Computed values

Formula, Case, Functional, Remark, Mean F-Ti ICOHP for added fluorine bonded to 1 Ti [eV], Average F–Ti ICOBI of added F atoms coordinated to 1 Ti
hydroxyl-terminated anatase TiO₂(001) (4.7 μ1-OH nm⁻²) after HF adsorption at 0.8 nm⁻², 1.28 nm² supercell, r2SCAN+rVV10, "a rebuilt layer, which a real surface needn't reach; from a provisional projection", -5.27, 0.72